When the reaction Ru(EtCp)(dmpd)* → Ru(CH3C(CH2)CC(CH2)CH3)(EtCp)* + H* on Ru(10-11) (dmpd: 2,4-dimethylpentadienyl) is calculated with r²SCAN+rVV10//rev-vdW-DF2 (remark: this method puts whole depositions too far uphill), the reaction energy (each species adsorbed separately) is -3.30 eV.